Calculated properties

Compound & Space group & System & Theory & Remark & Result \\
\hline
W & Pm-3n & V on W's site, the lowest of the inequivalent sites & optB86b-vdW on r2SCAN geometries & not checked against measurements & V defect formation energy (reference: elemental bulk V) -0.22 eV \\
atomic O adsorbed on Mo(110) precovered with 6.2 I per nm² & - & 1.12 nm² cell & optB88-vdW//rev-vdW-DF2 & the same calculation in rev-vdW-DF2 missed its lab check on clean surfaces & formation energy referenced to gas-phase H2O and H2 -1.51 eV; adsorption energy difference from the bare surface (positive if weaker) 0.40 eV \\
θ-Al2O3 & C2/m, no. 12 & Pt_i diffusion, path: the lowest for long-range travel along one line, charge 0 & r2SCAN meta-GGA & not checked against measurements & Em(ΔV/V0 = -1.5%, hydrostatic strain) 0.967 eV; Em(ΔV/V0 = +1.5%, hydrostatic strain) 0.887 eV; hopping barrier for (001) biaxial strain of -2% 1.003 eV; hopping barrier for (001) biaxial strain of +2% 0.816 eV; migration energy at -1% strain under uniaxial stress along [100] 0.942 eV; migration energy at +1% strain under uniaxial stress along [100] 0.912 eV \\
amorphous Ga-Zn oxide (Ga:Zn = 1:1) & - & O atom (neighbours Ga at 1.83 Å (which has 4 O), Zn at 1.92 Å (4 O), Zn at 2.00 Å (3 O); 3.23 Å from the defect) at an O vacancy (charge 0; the missing O was bonded to 4 Zn; nearest metals Zn at 1.8 Å, Zn at 1.8 Å, Zn at 1.9 Å, Zn at 3.0 Å and Ga at 3.3 Å), 1 eV broadening, energy scale calibrated to ZnO's measured peak & r2SCAN with half a core hole & such values missed their lab check; a learned potential made the glass & photon energy at which the O K-edge absorption cross section first reaches 0.25 Mb 531.53 eV; centre of gravity of the oxygen K-edge X-ray absorption spectrum over 528–548 eV 538.98 eV; location of the 1st of 3 maxima in the O K-edge absorption cross-section 535.3 eV; energy of the 2nd of 3 peaks in the O K-edge XANES 537.6 eV; E_peak (O K-edge absorption, peak 3 of 3) 545.1 eV \\
wurtzite AlN & - & vacancy–Mg defect pair (VAl–MgAl), net spin 3 μB at charge -1 and 2 μB at charge -2 & HSE06 hybrid DFT & the spin is unsure; the pair isn't bound at some charges & transition level ε(-/2-) measured from the VBM 2.27 eV; transition level ε(-/2-) measured down from the CBM 3.32 eV \\
amorphous indium gallium zinc oxide with an atomic ratio of In:Ga:Zn = 1:2:1 & - & O atom (bonded to 2 In and 2 Zn at 2.00 to 2.30 Å), defect-free, quenched sample 6 & LAK on r2SCAN geometries & such values missed their lab check; a learned potential made the glass & ¹⁷O quadrupolar coupling constant C_Q 1.59 MHz \\
initially clean (10-10) surface of GaN after 3.0 N per nm² have each been replaced by 3 Br & - & 0.99 nm² cell & r2SCAN+rVV10 & a rebuilt layer, which a real surface needn't reach; from a provisional projection & initial mean ICOHP of intact Ga–N backbonds, surface Ga later bonded to 1 added Br -6.14 eV; mean ICOHP of remaining gallium–nitrogen back bonds after the modification at surface Ga attached to 1 added Br -6.11 eV \\
4H-SiC & - & substitutional Ca on the Si site (CaSi), 4H polytype, quasi-cubic (k) Si site, charge +1, 3 unpaired electrons & PBEsol (partly with r2SCAN force constants) + T-matrix & not checked against measurements; the defect's scattering is probably a little low; a charged defect's resonance can depend on the cell's size; leaves out scattering by the defect's spin or reorientation; from a small supercell, whose images affect the defect strongly & lowest resonance frequency in phonon scattering from the phase shifts, including broad resonances 3.9 THz \\
the reaction AlH(CH3)2* → AlH(CH3)* + CH3* on Al/Co-terminated CoAl(110) precovered with 14.3 Al per nm² & - & 0.91 nm² cell & r2SCAN+rVV10//rev-vdW-DF2 & the same calculation in rev-vdW-DF2 missed its lab check on clean surfaces' barriers; the slab's lower magnetic state isn't used & Ea,rev (from separately adsorbed products) 0.50 eV; saddle-point energy with respect to the gaseous reactant -1.78 eV \\
beta-Si3N4 & - & Mg–Hf defect pair (MgSi–HfSi), net spin 1 μB at charge -1 and 0 μB at charge -2 & DD-r2SCAN & - & transition level ε(-/2-) measured from the VBM 2.12 eV; transition level ε(-/2-) measured down from the CBM 4.83 eV \\
gas-phase protolysis ScCp2Cl + HCOOH → Sc(HCOO)CpCl + CpH & - & - & PW6B95-D3(BJ)//ωB97X-D3(BJ) & the same calculation in ωB97M-V missed its lab check on activation energies & Δ‡H at 298 K (singlet PES, referenced to separated reactants) -16.2 kJ mol⁻¹ \\
a free-standing (101) film of 6 cation layers cut from anatase (I41/amd) TiO2 & - & 2×1 cell, bare, doped with 2 Nd for Ti and 1 O vacancy per 39 Å² cell, dopants in the second cation layer & one-shot HSE06 on r2SCAN+rVV10 orbitals and geometries & the same calculation in r2SCAN+rVV10 missed its lab check; includes a move of the O vacancy to the surface & Nd segregation energy relative to the central layer of the film, negative for favorable segregation -0.099 eV per Nd \\
Zr & P63/mmc, no. 194 & F_i diffusion, at the highest saddle for diffusion in three dimensions, F next to 4 Zr & r2SCAN meta-GGA & - & lower vibrational energy ħω of F perpendicular to the migration path (host atoms fixed) 49 meV; higher F vibrational frequency ħω normal to the jump path in a rigid host lattice 50 meV \\
2H-MoTe2 (space group P63/mmc) with V replacing 3.12% of the Mo atoms (4.1×10²⁰ cm⁻³) & - & bulk layered crystal, periodic array of neutral dopants, at the undoped r2SCAN+rVV10 lattice, no spin-orbit coupling & r2SCAN on r2SCAN+rVV10 geometries & not checked against measurements; the moment in the relaxation may come from a coarse k-mesh & net magnetic moment per dopant 0.12 Bohr magnetons \\
quartz (SiO2) & P3221, no. 154 & Ir interstitial (Ir_i), charge 0, spin 1/2, about C1 symmetry, nucleus: O with 2 Si at 1.63 to 2.03 Å and 1 Ir at 1.97 Å, 1.97 Å from the atom with the most spin & r2SCAN on HSE06 geometries & - & Voronoi spin population of the atom 0.043 electrons \\
hydroxylated monoclinic HfO2(-111), with 2.3 terminal OH and 2.3 bridging OH per nm² & - & reaction O-H* + VO(OiPr)3 → O-VO(OiPr)2* + iPrOH (first ligand exchange), 1.31 nm² cell & ωB97M-V//r2SCAN+rVV10 & not checked against measurements & E_ads before reaction (negative = bound) -2.79 eV; reaction energy from separated reactants to separated products -2.62 eV; energy of the adsorbed products relative to the separated reactants, before desorption -2.24 eV \\
β-Ga2O3 & C2/m, no. 12 & H–Be defect pair (H_i–Be_Ga), charge +1, spin 1/2, on the Ga site with 4 O at a mean 1.84 Å, about C1 symmetry, nucleus: O with 1 Be at 1.73 Å and 2 Ga at 1.93 to 2.11 Å, with the most spin & PBEsol on HSE06 geometries & - & ¹⁷O isotropic hyperfine coupling constant -35.0 MHz; A_dip(¹⁷O) (A∥ = A_iso + 2A_dip) -82.1 MHz; ¹⁷O nuclear quadrupole coupling e²Qq/h -5.14 MHz; Voronoi spin population of the atom 0.534 electrons \\
amorphous InGaZnO4 & - & Zn atom (with a share of the trapped electrons; neighbours O at 1.94, 2.01 and 2.20 Å; nearest metal In at 2.65 Å; 1.89 Å from the defect) at an O vacancy holding one H (charge -1; as H on metal; the missing O was bonded to 2 In, 1 Ga and 1 Zn; nearest metals In at 1.8 Å, Zn at 1.9 Å, Ga at 2.3 Å, In at 2.6 Å and Zn at 3.0 Å) & r2SCAN meta-GGA & such values missed their lab check; a learned potential made the glass; it may ionize in a larger cell; metals trap two of the electrons, and in HSE06 such forms are almost never as stable as charge +1 & ⁶⁷Zn quadrupole coupling C_Q (eQV_zz/h) 20.6 MHz; asymmetry parameter η of the electric field gradient tensor 0.82 \\
amorphous InGaO_x (In/Ga = 1/5) & - & O atom (bonded to 1 In and 2 Ga; 2.96 Å from the defect) at an O vacancy (charge +2; the missing O was bonded to 3 Ga; nearest metals Ga at 2.1 Å, Ga at 2.4 Å, Ga at 3.0 Å, Ga at 3.1 Å and Ga at 3.6 Å) & HSE06 on r2SCAN geometries & such values missed their lab check; a learned potential made the glass; includes a lasting rearrangement of the glass; the sign means little, as η is near 1 & ¹⁷O quadrupolar coupling constant C_Q -5.59 MHz \\
a shorted capacitor of polar (Pca21) Hf0.5Zr0.5O2 (001) between Ir(110) electrodes & - & 8 cation planes thick, ordered alloy, fcc Ir strained to fit the film, abrupt single-domain model, polarization counted from cubic fluorite & RPBE on r2SCAN+rVV10 geometries & not checked against measurements & out-of-plane electric field Ez inside the film (negative if antiparallel to P) 2.1 MV/cm \\
outward diffusion of F at the Al/Ir-terminated IrAl(110) surface & - & the most weakly bound atom of an adsorbed layer of 5.9 F atoms/nm² (3 per cell), with the others left on the surface, from its most stable site up to 2.15 Å deep to that on the surface & rev-vdW-DF2 & not checked against measurements; a whole plane shifted sideways, so it may depend on the slab's size; the saddle leads to a state with another adatom moved & overall energy barrier without zero-point correction 0.05 eV; ZPE correction to the activation energy -0.02 eV; pre-exp. factor (300 °C) 6.3e+12 s⁻¹ \\
rhombohedral BaTiO3 & - & substitutional Li on the Ba site (LiBa) & r2SCAN with HSE06 band edges & the host's gap is unsure; the carriers probably lie mostly on the host's atoms; this method missed its lab check & transition level ε(3+/2+) measured from the VBM 0.47 eV; transition level ε(3+/2+) measured down from the CBM 3.49 eV; transition level ε(2+/-) measured from the VBM 0.74 eV; transition level ε(2+/-) measured down from the CBM 3.21 eV \\
amorphous GaZnO_x (Ga/Zn = 2/1) & - & Ga atom (bonded to 5 O; to 4 O without the defect; 3.00 Å from the defect) at an O vacancy holding two H (charge 0; as two H on metals; the missing O was bonded to 2 Ga and 1 Zn; nearest metals Ga at 1.7 Å, Zn at 1.8 Å, Ga at 2.1 Å, Ga at 3.0 Å and Ga at 3.3 Å) & r2SCAN meta-GGA & such values missed their lab check; a learned potential made the glass & ⁷¹Ga C_Q -11.7 MHz; asymmetry parameter η of the electric field gradient tensor 0.46 \\
MoP & P-6m2, no. 187 & dissolved Nb, rich limits set by the pure elements or spontaneous vacancies, ignoring other compounds & RPBE on r2SCAN geometries & the same calculation in r2SCAN missed its lab check; this route is in doubt & activation energy for Mo-vacancy-mediated diffusion at equilibrium under Mo-rich conditions, referenced to the most stable site 5.96 eV; equilibrium Ea for Mo-vacancy-assisted diffusion from the ground-state site, P-rich 4.71 eV \\